First-principles data

VZn on amorphous Al2O3 by r2SCAN (remark: a learned potential made the glass) => work function of the parted electrode 3.99 eV, unrelaxed work of separation 1.12 J/m²
P63mc MoN(10-10) on P4/nmm PrSF(001) by r2SCAN+rVV10 with HSE06 band edges (remark: this method failed a lab check: a barrier's change between two metals on one substrate; 4f levels left out) => electron barrier 0.204 eV, hole barrier 1.87 eV
cubic TmAu (110) on monoclinic arsenic triselenide (010) by r2SCAN+rVV10 => shortest distance across 2.47 Å, interface dipole -1.23 eV
R-3c Ni3C(11-23) on P63/mmc Ru(10-11) by r2SCAN+rVV10 => work of separation 5.48 J/m², shortest distance across 1.99 Å, contact potential 0.279 eV
cubic yttrium dodecaboride (111)/hexagonal SrIn2P2 (0001) contact by r2SCAN+rVV10 with HSE06 band edges (remark: this method failed a lab check: a barrier's change between two metals on one substrate) => electron barrier 1.15 eV, hole barrier -0.149 eV
GaP/AlAs0.5P0.5 on GaP(001) by HSE06 + spin-orbit coupling => electron barrier from the first layer into the second -0.565 eV, hole barrier from the first layer into the second 0.199 eV, calculated first layer's gap 2.22 eV, calculated second layer's gap 1.85 eV
Re on Si(110) by r2SCAN with HSE06 band edges => electron barrier 0.477 eV, hole barrier 0.642 eV [observed: Re on Si: Schottky barrier for electrons 0.75 eV (lightly doped n-type, diode saturation current)]
Co2 Fe8 Ga1 in #12, (111) slab by r2SCAN => surface energy 2.47 J/m²